tetragonal Ta₈Ag in I4/mmm, No. 139, Cd substitutional on Ag (Cd_Ag), 1 in 5 by PET-OMAD-S (machine-learned potential) => ΔE_sub 0.03 eV
orthorhombic CaAuAl₂ in Cmcm, No. 63, Pb substitutional on Al (Pb_Al), 1 in 16 by r2SCAN => ΔE_sub 0.57 eV
cubic NiSi₂ in Fm3̄m, No. 225, Co substitutional on Si (Co_Si), 1 in 32 by AM05 (remark: doubtful: it includes the strain energy of another functional's geometry) => ΔE_sub -0.55 eV
PtSTe in Pm, P substituting for Te (site 1 of 4), 1 in 8 by r²SCAN+D3(BJ) => ΔE_sub 0.10 eV
monoclinic WAs₂ in C2/m, No. 12, Y substitutional on W (Y_W), 1 in 12 by r²SCAN+SOC (remark: doubtful: it includes the strain energy of another functional's geometry) => ΔE_sub -1.70 eV
Hg2GeTe4 in I-4, Al substituting for Hg (site 2 of 2), 1 in 10 by SevenNet-0 (machine-learned potential) => ΔE_sub -0.77 eV
triclinic Ga₄Al₄NP₇ in P1, No. 1, In substitutional on Ga (In_Ga) (site 1 of 4), 1 in 8 by r²SCAN+D4 => ΔE_sub 0.61 eV
orthorhombic TiNi₂Cu in Pmmn, No. 59, Nb substitutional on Ti (Nb_Ti), 1 in 8 by r2SCAN => ΔE_sub 0.57 eV
orthorhombic Ga₃Al₅P₅Sb₃ in Pmm2, No. 25, B substitutional on Al (B_Al) (site 2 of 5), 1 in 10 by r²SCAN+rVV10 => ΔE_sub 1.81 eV
tetragonal HfCo₂Al₅ in I4/mmm, No. 139, Au substitutional on Co (Au_Co), 1 in 8 by r²SCAN+rVV10 (remark: doubtful: it includes the strain energy of another functional's geometry) => ΔE_sub 0.71 eV
orthorhombic AgAlSnSe₄ in Imma, No. 74, Si substitutional on Al (Si_Al), 1 in 4 by PET-OMat-S (machine-learned potential) => ΔE_sub 1.58 eV
hexagonal La₃ZnAlS₇ in P6₃, No. 173, Ca substitutional on La (Ca_La), 1 in 12 by r²SCAN+D3(BJ)-ATM (remark: doubtful: it includes the strain energy of another functional's geometry) => ΔE_sub 2.75 eV
tetragonal Ba₄Hf₃S₁₀ in I4/mmm, No. 139, In substitutional on Hf (In_Hf) (site 2 of 2), 1 in 6 by r2SCAN => ΔE_sub 4.83 eV
monoclinic Mg₅Ag₆Al in C2/m, No. 12, Sn substitutional on Mg (Sn_Mg) (site 3 of 3), 1 in 10 by HSE06 (remark: doubtful: it includes the strain energy of another functional's geometry) => ΔE_sub 0.49 eV
orthorhombic Sc₄ZrNi₂Bi in Fmmm, No. 69, Sb substitutional on Bi (Sb_Bi), 1 in 4 by PBEsol => ΔE_sub -0.67 eV
Ti3Al in P63/mmc, Re substituting for Al, 1 in 6 by r2SCAN => ΔE_sub 1.45 eV
cubic Fe₃Al in Fm3̄m, No. 225, Ir substitutional on Fe (Ir_Fe) (next to 8 Fe), 1 in 24 by MS1 (remark: doubtful: it includes the strain energy of another functional's geometry) => ΔE_sub -0.23 eV
cubic LaYAgZn in F4̄3m, No. 216, Li substitutional on Ag (Li_Ag), 1 in 8 by HSE06 => ΔE_sub 0.57 eV
tetragonal Ga₄GeSb₂Se in I4̄2m, No. 121, S substitutional on Sb (S_Sb), 1 in 10 by r²SCAN+D3(BJ)-ATM (remark: doubtful) => ΔE_sub -0.55 eV
trigonal Sc₆RuP₂ in P31m, No. 157, Zr substitutional on Sc (Zr_Sc) (11-fold site), 1 in 18 by r2SCAN => ΔE_sub -0.10 eV
monoclinic In₅GaSb₆ in Cm, No. 8, Bi substitutional on Sb (Bi_Sb) (site 4 of 6), 1 in 18 by r2SCAN => ΔE_sub 0.38 eV
hexagonal Sc₅Si₃ in P6₃/mcm, No. 193, Bi substitutional on Si (Bi_Si), 1 in 12 by PET-OMat-S (machine-learned potential) => ΔE_sub 0.76 eV
tetragonal TaCuAl₆ in P4/mmm, No. 123, Zn substitutional on Cu (Zn_Cu), 1 in 4 by r2SCAN => ΔE_sub 0.42 eV
monoclinic MgCdSSe in Pm, No. 6, Br substitutional on S (Br_S) (next to 3 Cd and 1 Mg), 1 in 8 by PET-OMAD-S (machine-learned potential) => ΔE_sub 0.35 eV
rhombohedral HfSn₂Se₆ in R3̄, No. 148, Te substitutional on Se (Te_Se), 1 in 24 by r²SCAN+D3(BJ) => ΔE_sub 0.60 eV
triclinic TaNbAsP in P1, No. 1, Ge substitutional on P (Ge_P) (next to 2 Nb and 4 Ta), 1 in 12 by PBEsol => ΔE_sub 1.74 eV
zircon-type ScVO₄, W substitutional on vanadium (W_V), 1 in 6 by r²SCAN+SOC (remark: doubtful: it includes the strain energy of another functional's geometry) => ΔE_sub 2.48 eV
orthorhombic IrIn₃ in Cmcm, No. 63, Hg substitutional on In (Hg_In) (3-fold site), 1 in 18 by HSE06 (remark: doubtful: it includes the strain energy of another functional's geometry) => ΔE_sub 0.54 eV
hexagonal close-packed Ag, substitutional In (In_Ag), 1 in 36 by r2SCAN (remark: doubtful: it includes the strain energy of another functional's geometry) => ΔE_sub -0.48 eV
rhombohedral HfNbTi₃C₅ in R3m, No. 160, Ta substitutional on Ti (Ta_Ti) (site 3 of 3), 1 in 12 by r²SCAN+SOC (remark: doubtful: it includes the strain energy of another functional's geometry) => ΔE_sub 0.30 eV
A15 Ti₃Au, Ir substitutional on Au (Ir_Au), 1 in 8 by HSE06 (remark: doubtful: it includes the strain energy of another functional's geometry) => ΔE_sub -1.11 eV
tetragonal Ca₂Pd₄SnSi₃ in P4̄m2, No. 115, Al substitutional on Si (Al_Si) (5-fold site), 1 in 12 by PBEsol => ΔE_sub 0.30 eV